First-principles data

With r2SCAN meta-GGA, we obtain for Cr2IrRh intermetallic [P4/mmm, no. 123] a V/N of 13 Å^3/atom.

With DFT (PBEsol), we obtain for ScCd2 intermetallic [P6/mmm, no. 191] an elastic stiffness coefficient c13 of 39.84 GPa, an elastic stiffness coefficient c33 of 105.7 GPa, an elastic stiffness coefficient c44 of 30.39 GPa, a Poisson's ratio (Hill) of 0.274, a speed of sound (longitudinal, polycrystalline) of 4.176 km/s and an aggregate shear-wave velocity VS of 2.329 km/s.

Calculations on Ga3AlNAs3 [Pmm2, no. 25] (at the lattice parameters of Ga3AlNP3) with evGW@r2SCAN yield a computed energy gap of 1.1 eV.

Calculations on NiAs-type titanium arsenide (under 2 GPa pressure) with DFT (PBEsol) yield a (ρλ)_ab of 16.70 10⁻¹⁶ Ω m² and a c-axis resistivity–mean free path product of 8.937 10⁻¹⁶ Ω m².

Calculations on La2S2Se [Immm, no. 71] with HSEsol yield a computed smallest direct gap of 3.007 eV.

With HSE06 hybrid DFT, we obtain for spinel magnesium orthogermanate (-1.5% uniaxial deformation along [001]) a minimum optical phonon frequency ω_min at the Γ point (imaginary modes negative) of 205.0 cm-1.

Calculations on Ag2Cu2TiS4 [I-42m] with WC (remark: doubtful: it includes the strain energy of another functional's geometry) yield an E_form of -0.6 eV per atom.

With DFT (PBEsol), we obtain for stannite-type Cu2HgGeTe4 (remark: without LO-TO splitting) a highest optical phonon frequency at Γ of 220 cm-1.

With HSE06 hybrid DFT, we obtain for Pd9Ag2Au intermetallic [P-3m1, no. 164] a computed energy gap of 0.0 eV.

Calculations on Sc3In3GaN7 [R3m] with r2SCAN meta-GGA yield an a-axis length of 3.208 Å, a cell length c of 54.80 Å, a mass per unit volume of 6.601 g/cm³, an avg. NN distance rNN of 2.249 Å, a d_min(Ga–first shell) of 2.186 Å and a longest Ga bond length in the first coordination shell of 2.188 Å.

Calculations on Zr2TeSe6 [C2/m, no. 12] with r2SCAN+rVV10 yield an electron band mass of 0.48 mₑ.

Calculations on zirconium copper silicide (Zr3Cu4Si2) [P-62m, no. 189] with DFT (PBEsol) yield a DOS within ~0.2 eV of EF of 0.375 states/eV per atom.

With HSE06 hybrid DFT, we obtain for BaSr3H4N4 [Imm2] a V/N of 16 Å^3/atom.

Calculations on ZnRuGa intermetallic [Pmmm, no. 47] (at the lattice parameters of MgRuGa) with LDA (VWN) yield a DOS within ~0.2 eV of EF of 0.524 states/eV per atom and an avg. Fermi velocity vF of 5.361 10⁵ m/s.

With HSE06 hybrid DFT, we obtain for lithium vanadium telluride (Li3VTe4) [P-43m, no. 215] a computed energy gap of 1.8 eV.

Calculations on LiMn3S4F2 [P-3m1, no. 164] (+2% uniaxial deformation along [11-20]) with r2SCAN+rVV10 yield a mean transverse strain ε_trans of -0.680 %.